DFT results

1. Ag2HgSeSiTe3 (space group Cm, monoclinic): DFT-r2SCAN bulk modulus B 35 GPa
2. Re2Sn2S7Se (space group P3m1): r2SCAN+rVV10 total magnetic moment per atom 0.44 μ_B/atom
3. Hf4N4Ta (space group I4/m, tetragonal): TM heat of formation -1.62 eV per atom
4. Al5Rh2Ti (space group Cm, monoclinic): mBEEF calculated VBM–CBM gap 0.00 eV